First-principles data

Calculations on the V(O)–N(O) complex in alpha-aluminum oxide (net magnetization 0 μB (q = +3), 1 μB (q = +2), metastable geometry for q = +2) with DD-r²SCAN (remark: it has rearranged away from the named sites; a lower electronic state was found; one vibration describes it poorly; such barriers missed their lab check, and real ones can be far lower) yield a hole capture barrier Eb (classical, CCD, initial charge state q = +2) of 0.45 eV and a Marcus barrier for hole capture in charge state +2 of 0.22 eV.

With HSE06, we obtain for Na(Ga) in ZB gallium(III) arsenide (net spin moment: 1 μB for charge -1, 0 μB for charge -2) (remark: from an extrapolated curve; such barriers missed their lab check, and real ones can be far lower) a hole capture barrier Eb (classical, CCD, initial charge state q = -2) of 0.10 eV and a Marcus barrier for hole capture in charge state -2 of 0.07 eV.

Calculations on Tc(Si) in α-quartz silicon dioxide (net spin moment: 1 μB for charge +2, 2 μB for charge +1) with HISS (remark: such barriers missed their lab check, and real ones can be far lower) yield a hole capture barrier Eb (classical, CCD, initial charge state q = +1) of 0.02 eV and a Marcus barrier for hole capture in charge state +1 of 0.02 eV.

Calculations on the V(N)–P(Si) complex in β-silicon nitride (P6_3/m) (N sublattice position coordinated by 3 Si atoms, mean separation 1.74 Å, total spin magnetization 0 μB (charge state -2), 1 μB (charge state -3)) with r²SCAN (remark: it has rearranged away from the named sites; such barriers missed their lab check, and real ones can be far lower) yield a classical electron capture barrier at charge -2 from the configuration coordinate diagram of 0.01 eV and a Marcus-theory energy barrier to electron capture, initial charge -2 of 0.03 eV.

With HISS, we obtain for the V(O)–Hf(Ga) complex in beta-gallium(III) oxide (Ga site: 6-fold O coordination, mean distance 2.00 Å, O site: 3-fold Ga coordination, mean distance 1.87 Å, net moment 1 μB (q = +2) and 0 μB (q = +1), metastable geometry for q = +2) (remark: one charge is never the lowest (negative U); the pair isn't bound at some charges; such barriers missed their lab check, and real ones can be far lower) a classical electron capture barrier at charge +2 from the configuration coordinate diagram of 0.42 eV and a Marcus-theory energy barrier to electron capture, initial charge +2 of 0.43 eV.

Calculations on N(O) in ordered Hf0.5Zr0.5O2 (Pc) (O position, neighbour shell 2 Hf + 2 Zr averaging 2.19 Å, spin moment 1 μB at q = +4, 0 μB at q = +3) with HISS (remark: it has rearranged away from the named sites; one charge is never the lowest (negative U); the host also self-traps holes; such barriers missed their lab check, and real ones can be far lower) yield a hole capture barrier Eb (classical, CCD, initial charge state q = +3) of 0.00 eV and a Marcus barrier for hole capture in charge state +3 of 0.00 eV.

Calculations on the O(i)–H(i) complex in baddeleyite-type hafnia (net spin moment: 1 μB for charge 0, 0 μB for charge -1) with DD-r²SCAN (remark: one charge is never the lowest (negative U); the host also self-traps holes; from an extrapolated curve; such barriers missed their lab check, and real ones can be far lower) yield a hole capture barrier Eb (classical, CCD, initial charge state q = -1) of 0.07 eV.

With r²SCAN, we obtain for the V(Al)–Si(Al) complex in wurtzite aluminum nitride (P6_3mc) (net magnetization 2 μB (q = +2), 3 μB (q = +1), metastable geometry for q = +2) (remark: may be a broken-symmetry spin state; the spin is unsure; the pair isn't bound at some charges; one charge would lose its carrier to a band; such barriers missed their lab check, and real ones can be far lower) a hole capture barrier Eb (classical, CCD, initial charge state q = +1) of 0.36 eV.

Calculations on Au on Zr's site in monoclinic ZrO2 (P21/c) (net spin 1 μB at charge -4 and 0 μB at charge -5) with DD-r²SCAN (remark: it has rearranged away from the named sites; one charge is never the lowest (negative U); an unsure charge correction; from an extrapolated curve; such barriers missed their lab check, and real ones can be far lower) yield a classical electron capture barrier at charge -4 from the configuration coordinate diagram of 0.00 eV.

With DD-r²SCAN, we obtain for C on Si's site next to interstitial F in 4H-SiC (P63mc) (on the hexagonal site of Si, net spin 0 μB at charge +1 and 1 μB at charge 0) (remark: one charge is never the lowest (negative U); from an extrapolated curve; such barriers missed their lab check, and real ones can be far lower) a classical electron capture barrier at charge +1 from the configuration coordinate diagram of 0.26 eV.

Calculations on Tc(Ti) in rutile titania (P4_2/mnm) (net spin moment: 0 μB for charge +3, 1 μB for charge +2) with r²SCAN (remark: depends on the cell's size; such barriers missed their lab check, and real ones can be far lower) yield a classical electron capture barrier at charge +3 from the configuration coordinate diagram of 0.20 eV and a Marcus-theory energy barrier to electron capture, initial charge +3 of 0.20 eV.

With HSE06, we obtain for V(B) in zinc-blende boron nitride (net spin moment: 3 μB for charge 0, 2 μB for charge -1) (remark: the carrier changes its orbital on the way; such barriers missed their lab check, and real ones can be far lower) a hole capture barrier Eb (classical, CCD, initial charge state q = -1) of 2.42 eV and a Marcus barrier for hole capture in charge state -1 of 1.62 eV.

Calculations on Fe(Ge) in rutile germania (net spin moment: 3 μB for charge +1, 2 μB for charge 0) with r²SCAN (remark: one charge would lose its carrier to a band; such barriers missed their lab check, and real ones can be far lower) yield a classical electron capture barrier at charge +1 from the configuration coordinate diagram of 1.54 eV and a hole capture barrier Eb (classical, CCD, initial charge state q = 0) of 0.21 eV.

With HISS, we obtain for Na(Mg) in magnesia (MgO) (Fm-3m) (net spin moment: 1 μB for charge 0, 0 μB for charge -1) (remark: from an extrapolated curve; such barriers missed their lab check, and real ones can be far lower) a hole capture barrier Eb (classical, CCD, initial charge state q = -1) of 0.06 eV and a Marcus barrier for hole capture in charge state -1 of 0.07 eV.

Calculations on Ga(P) in zinc-blende gallium(III) phosphide (net spin moment: 2 μB for charge 0, 1 μB for charge -1) with DD-r²SCAN (remark: the spin is unsure; the carrier changes its orbital on the way; from an extrapolated curve; such barriers missed their lab check, and real ones can be far lower) yield a classical electron capture barrier at charge 0 from the configuration coordinate diagram of 1.05 eV and a hole capture barrier Eb (classical, CCD, initial charge state q = -1) of 0.51 eV.

Calculations on the F(N)–As(N) complex in wurtzite gallium(III) nitride (P6_3mc) (net magnetization 0 μB (q = +2), 1 μB (q = +1), metastable geometry for q = +2) with HSE06 (remark: one charge is never the lowest (negative U); from an extrapolated curve; such barriers missed their lab check, and real ones can be far lower) yield a classical electron capture barrier at charge +2 from the configuration coordinate diagram of 0.06 eV, a Marcus-theory energy barrier to electron capture, initial charge +2 of 0.06 eV and a Marcus barrier for hole capture in charge state +1 of 0.22 eV.